Within r²SCAN+rVV10, (ethylcyclopentadienyl)(pyrrolyl)ruthenium adsorbed on TiN(111) + 1 ML O (next-layer N sites) + 1/3 ML H (on O) (0.93 nm² supercell) is found to have a d(N_ads–H_surf), shortest of 1.54 Å and a sum of the Bader net atomic charges over the adsorbed molecule of 0.09 e.
An As–S defect pair (As_Si–S_O) in alpha-quartz silicon(IV) oxide (charge -1, atom: Si with 3 O at 1.61 to 1.63 Å and 1 S at 2.08 Å, 2.1 Å from the defect) was studied in HSE06 ΔSCF on r²SCAN geometries (remark: such values missed their lab check; the frozen core may make Si's shifts 10 to 20% too large), where its Si 2p core-level shift (CLS) referenced to the ideal bulk crystal equals -1.41 eV.
Within PBEsol on r²SCAN+rVV10 geometries, an m-HfO2 (-111) slab in vacuum (P21/c, 6 cation layers) (bare, doped with 1 Al for Hf and 1 interstitial H per 44 Å² cell, dopants in the middle layers) (remark: not checked against measurements) is found to have an energy of solution of aluminum from corundum and H2O, forming monoclinic HfO2 of 1.049 eV per Al and an absolute change in vacuum-level offset upon doping of 0.24 eV.
Within PBE0-D3(BJ)/SMD//B3LYP-D4, the attack of two HF molecules in water that cleaves the Si–O bond of Si(OSiH3)2F-OSiH3 (a molecular model of SiO2) (associative mechanism, 3 additional explicit waters, preformed etchant complex at 1 mol/L) (remark: this method missed its lab check) is found to have a free energy of the pre-reaction complex with respect to the isolated reactants at 25 °C of 35.2 kJ mol⁻¹, a free energy of TS1 (Si–F formation with H transfer) relative to the isolated reactants at 25 °C of 65.8 kJ mol⁻¹, a G(first intermediate, adduct) − G(separated reactants) at 25 °C of 42.6 kJ mol⁻¹, a Gibbs energy ΔG at 25 °C of transition state 2 (2 hydrogen transfers) referenced to infinitely separated reactants of 50.7 kJ mol⁻¹, a G(INT2, adduct) − G(separated reactants) at 25 °C of 52.3 kJ mol⁻¹ and a Gibbs energy ΔG of the Si–O bond-breaking transition state TS3 at 25 °C referenced to infinitely separated reactants of 63.8 kJ mol⁻¹.
An O atom (neighbours Ga at 1.86 Å (which has 4 O), Zn at 1.97 Å (3 O), In at 2.06 Å (5 O); 2.23 Å from the defect) at an O vacancy (charge 0; the missing O was bonded to 2 Ga and 1 Zn; nearest metals In at 2.1 Å, Zn at 2.1 Å, Ga at 2.2 Å, Ga at 2.9 Å and In at 3.2 Å) in InGaZnO4 in the amorphous state was studied in r²SCAN (remark: not checked against measurements; a learned potential made the glass; with the core hole its sign may differ), where its O 1s binding energy shift in the initial-state approximation, relative to the O mean in the pristine film equals 0.09 eV and its change in the atom's initial-state O 1s binding energy on introducing the defect equals 0.75 eV.
the reactant complex (RC) for the insertion reaction NbF5 + SiCl2 → Nb(SiCl2F)F4 in the gas phase (singlet spin state) was studied in r²SCAN-D4//ωB97X-D3(BJ) (remark: not checked against measurements), where its ΔH(298 K) relative to separated reactants equals -62.2 kJ mol⁻¹.
Within ωB97M(2)//PBE0-D3(BJ), the gas-phase reaction AlH2(N(CH3)2) → AlH2(CH3NCH2) + H (remark: not checked against measurements) is found to have an enthalpy of reaction at 298 K of 382.4 kJ mol⁻¹.
Within PBEsol + harmonic transition-state theory on rescaled r²SCAN geometries and vibrations, F_i migration in cubic ruthenium monoaluminide (RuAl) (Pm-3m) (p(HF) = p(H2) = 1 bar, assuming a dilute solution and no compound formation) (remark: not checked against measurements; rough, as the barrier is comparable to kT) is found to have a base-10 logarithm of the permeability in atoms per meter per second at 100 °C of -36.9, a base-10 logarithm of the permeability in atoms per meter per second at 400 °C of -12.6 and a base-10 logarithm of the permeability in atoms per meter per second at 800 °C of -1.2.
A Cl atom (bonded to Si; one of 4 alike) of intact adsorbed Si2Cl6 on hydroxylated α-Al2O3(0001) (15.3 bridging OH/nm²) (adsorbed at a surface density of 0.73 × 10¹⁴ per cm²) was studied in r²SCAN+rVV10 (remark: partly dissociated, with a bond stretched by over 18%; a bond of the surface opens), where its internuclear distance of the chlorine-silicon bond equals 2.06 Å and its height along the surface normal, measured from the adsorbate-free slab's topmost heavy atom equals 3.2 Å.
Within HSE06 on r²SCAN+rVV10 geometries, N on the O sublattice at the 180° domain boundary on (010) in polar orthorhombic HfO2 (Pca2_1, No. 29) (tetragonal mode in phase across the wall, in-register polar layers, -1 charge state, defect position (0.25, 0.75, 0.25) in nonpolar parent cell units, O site of coordination number 3, one defect every 53 Å² of wall) (remark: not checked against measurements; uncorrected for its images' field, which can attract the wall) is found to have an unsigned energy difference of the defect between the two domains of 0.002 eV.
interstitial H in amorphous Ga-Zn oxide (Ga:Zn = 1:2) (mean over sites) was studied in HSE06 (relaxed in HSE06) (remark: a learned potential made the glass; not checked against measurements; leaves out levels buried in the valence band, so may be too shallow; some of its traps are shallow in r2SCAN, and may ionise in a larger cell), where its filled Kohn-Sham defect level relative to the conduction band minimum (charge -1, as a hydroxyl beside two trapped electrons) equals -1.21 eV.
Al-site Co at the commensurate RuAl(110)/TiN(111) heterointerface, Ti-terminated on the TiN side (one impurity atom per 1.64 nm², near-coincidence match of 13:21 surface cells, in-plane rotation 11.3°, misfit accommodated by straining TiN 1.7% and -1.2%) was studied in r²SCAN (remark: this method missed its lab check; an idealized interface, with no sites tried inside the TiN; the conductor would break within itself first), where its Rice-Wang ΔW_sep per solute, solute retained on the cleaved RuAl surface (< 0 embrittling) equals 0.23 eV and its ΔW_sep (solute on the RuAl fracture surface) equals 0.02 J m-2.
anatase-structured TiO2 ((112) film coherently strained by +0.5% in plane, C2/c, undistorted anatase frame with a ≤ b, monodomain at 0 K and fixed strain) was studied in r²SCAN+rVV10 with PBEsol's Born charges and ε∞ (remark: this method missed its lab check), where its average static dielectric constant equals 48.9, its out-of-plane static dielectric constant equals 49.5, its static dielectric constant ε_0 in the a direction equals 59.3, its ε_b(0) equals 59.3 and its c-axis static dielectric constant equals 28.1.
Within LAK + a wind-force scattering model, the jump of one host Rh atom into a neighboring Rh vacancy in cubic rhodium monosilicide (RhSi) (P213) (hop length 2.89 Å, hop vector (-0.19, -0.31, 0.5) in units of the lattice vectors a, b, c) (remark: the same calculation in r2SCAN missed its lab check; may be far off, as the crystal has few carriers; its sign is often wrong in transition metals) is found to have a wind effective charge–resistivity product K for current along the hop direction (negative if the atom is pushed with the electrons) of -190 μΩ-cm.
A C–O defect pair (C_i–O_i) in 4H-carborundum (P63mc) (4H polytype, charge +1, Cs symmetry, local vibrational mode: the 3rd highest of 4) was studied in PBEsol at r²SCAN's lattice, where its harmonic vibrational wavenumber equals 1039 cm^-1.
Within r²SCAN, a Zn atom (bonded to 4 O; 2.66 Å from the defect) at an O vacancy (charge 0; the missing O was bonded to 2 In and 1 Zn; nearest metals Zn at 1.6 Å, In at 1.9 Å, In at 2.3 Å, Zn at 2.7 Å and Zn at 3.1 Å) in amorphous ternary oxide containing indium and zinc in a mole ratio of 1 to 3 (remark: not checked against measurements; a learned potential made the glass; it may ionize in a larger cell; with the core hole its sign may differ) is found to have a Zn 1s binding energy shift in the initial-state approximation, relative to the Zn mean in the pristine film of -0.07 eV and a change in the atom's initial-state Zn 1s binding energy on introducing the defect of 0.25 eV.
Within ωB97M-V/SMD//B3LYP-D4 with 12 explicit outer waters and a learned potential's vibrations, the aqueous conversion of [Ce(SO4)2(H2O)6]⁻ (capped square antiprismatic, doublet, ligand bound by 3 sulfuryl O) to [Ce(SO4)2(H2O)5]⁻ (capped square antiprismatic, doublet, ligand bound by 4 sulfuryl O) (balanced by liquid water; ligand, in any protonation state: sulfate) (remark: not checked against measurements; unsure by about 10 kJ/mol) is found to have a standard Gibbs free energy change at 25 °C of 34.0 kJ mol⁻¹.
polar orthorhombic (Pca21) Hf0.5Zr0.5O2 with Ce on 6.25% of the cation sites ((111) film at -2% biaxial strain, one quasi-random Hf15Zr15Ce2O64 cell) was studied in r²SCAN (remark: not checked against measurements), where its a-axis length equals 5.232 Å, its b-axis lattice constant equals 5.050 Å and its c-axis lattice parameter equals 5.082 Å.
an m-Hf0.5Zr0.5O2 (011) slab in vacuum (P21/c, 4 cation layers) (clean surfaces, Hf and Zr occupying alternate lattice planes) was studied in r²SCAN+rVV10 (remark: the same calculation in HSE06 missed its lab check; the k-mesh can miss a band edge), where its depth of the bulk valence band maximum below the average of the two surface vacuum levels equals 6.34 eV.
polar orthorhombic (Pca21) ZrO2 with Y on 3.12% of the cation sites and Nb on 3.12% of the cation sites (stress-free, one quasi-random Zr30YNbO64 cell) was studied in r²SCAN+rVV10, where its one third of the trace of the static dielectric tensor at fixed strain equals 25.5, its κ along the long axis a (static, fixed strain) equals 21.8, its strain-clamped static dielectric constant ε_bb equals 27.4 and its static dielectric constant along the polar c axis at fixed strain equals 27.3.
Within ωB97X-D3(BJ), gaseous CH2FI⁺ (doublet, cation of: fluoroiodomethane) is found to have a Hirshfeld atomic spin population of fluorine of 0.00 and a Hirshfeld atomic spin population of iodine of 0.96.
Within RPBE, H diffusion in bulk fcc Al (remark: the same calculation in r2SCAN missed its lab check) is found to have an energy of substitutional H relative to the lowest-energy H configuration there of 0.30 eV and an interstitial hydrogen energy relative to the most stable hydrogen state there of 0.00 eV.
The reaction [C4H9O3P]H* + HfCl4 → [C4H9O3P]HfCl3* + HCl at a full inhibitor layer of butylphosphonic acid (bound by BuPO3H2 + OH* → PC4H10O3* + H2O; 4.7 per nm²), less one molecule per cell, on amorphous Ta2O5 with 4.7 OH per nm² (1.27 nm² cell) was studied in HSE06-D3(BJ)//r²SCAN+rVV10 (remark: not checked against measurements; a chelated product may be lower; one patch of a glass that a learned potential made; the reference layer relaxed to a lower form; the slab has a lower form), where its reaction energy from the separated reactants to the separated products equals -0.47 eV.
Within transition-state theory on r²SCAN+rVV10, HfCl4 adsorbed on a full inhibitor layer of (dimethylamino)trimethylsilane (bound by SiMe3(NMe2) + H* → SiC3H9* + C2H7N; 2.5 per nm²), less one molecule per cell, on disordered RuO2 layer on Ru(0001), with 3.8 OH per nm² (a model of ruthenium's native oxide) (1.57 nm² cell, gas at 10 Pa) (remark: not checked against measurements; one patch of a glass that a learned potential made; with estimated vibrations) is found to have a lg θ_eq for molecular adsorption at 250 °C, with no reactions considered of 0.0.
Within scalar-relativistic LDA, the Li–Kr pair (neutral atoms, isolated) (energies in the center-of-mass system, collision at zero impact parameter, lowest state found) (remark: not checked against measurements) is found to have a closest-approach distance at 1000 eV of 0.291 Å and a closest-approach distance at 3000 eV of 0.1701 Å.
Within scalar-relativistic LDA, the O–Tl pair (neutral atoms, isolated) (state: lowest found, energy reference: free atoms) (remark: not checked against measurements) is found to have a two-body interaction energy at 0.5 Å separation of 1009.1 eV, a two-body interaction energy at 0.6 Å separation of 558.5 eV and a two-body interaction energy at 0.7 Å separation of 322.1 eV.
Within ωB97M-V//ωB97X-D3(BJ), the gas-phase dissociation Hf(CH2Ph)Cl3⁺ (rearranged) → Hf(CH2Ph)Cl2 + Cl⁺ (remark: not checked against measurements) is found to have an energy of dissociation at 0 K of 10.51 eV.
AsH3 on the chlorinated monoclinic HfO2 (-111) surface (Cl: 2.3 terminal, 6.9 bridging per nm²) (molecularly adsorbed at 0.76 per nm²) was studied in rev-vdW-DF2//r²SCAN+rVV10 (remark: not checked against measurements), where its electronic adsorption energy ΔE_ads, exothermic negative equals -0.20 eV.
Within PBEsol on r²SCAN+rVV10 geometries, an unsupported (110) slab of rutile SnO2 (space group P42/mnm) containing 4 cation layers (1 adsorbed NH3 per face in a 2×1 cell (43 Å²)) (remark: not checked against measurements) is found to have a γ_surf (mean of both faces, relative to the crystal and free NH3 at 0 K) of 0.52 J m-2, a relative energy (bulk P42/mnm rutile plus free NH3 at 0 K taken as zero) of 175.7 meV per cation and an adsorption energy per NH3 relative to the bare film (negative if favorable) of -1.643 eV.
H interstitial near the nitrided SiO2/4H-SiC interface on the polar faces (4.9 Å into the 4H-SiC from interface 1, the Si face, (0001), of 4H-SiC against nitrided SiO2, bonded to 1 C + 1 Si at charge +1, bonded to 4 Si at charge -1, Fermi level at the VBM of 4H-SiC, against H2 molecules) was studied in HSE06 (remark: one site in one model; not checked against measurements), where its formation energy, charge state +1 equals 0.61 eV and its formation energy, charge state 0 equals 2.97 eV.
the aqueous cleavage of the Si-O bond of Si(OH)3-OAs(OH)2 (a cluster model of arsenic-doped oxide) by HF2⁻ (3 further explicit waters, etchant at 1 mol/L, associative path) was studied in ωB97M-V/SMD//B3LYP-D4 (remark: this method missed its lab check), where its ΔE‡_elec(gas) contribution to ΔG‡ (25 °C) equals -109.0 kJ mol⁻¹, its continuum solvation correction ΔΔG_solv to the free-energy barrier at 25 °C equals 89.2 kJ mol⁻¹, its ΔZPE‡ at 25 °C equals 11.9 kJ mol⁻¹, its thermal enthalpy contribution to ΔG‡ at 25 °C equals -4.3 kJ mol⁻¹ and its entropic contribution (−TΔS‡) to the Gibbs free energy of activation at 25 °C equals 64.4 kJ mol⁻¹.
Zn-site-doped ZnO (P63mc, [Ge]/([Ge]+[Zn]) = 2.78%, N_Ge = 1.2×10²¹ cm⁻³) (neutral dopants in a periodic supercell, undoped r2SCAN lattice parameters) was studied in r²SCAN (remark: not checked against measurements), where its difference in Fermi level depth in the conduction band (with SOC minus without, undoped host, rigid bands, equal electron count) equals 0.000 eV.